We ran DFT-r2SCAN on a neutral Ag vacancy (site 3 of 3) in La4Pd2Ag5 (space group P-1) (33-atom cell) and found that its mean outward shift of the defect site's first shell of neighbours is -0.307 Å and its largest shift of a host atom is 2.786 Å.

When the (100) surface of TiV6Mn2 (space group C2/m) (13.2 Å film) is calculated with DFT-HSE06, the density of states within about 0.2 eV of the Fermi level is 0.676 states/eV per atom.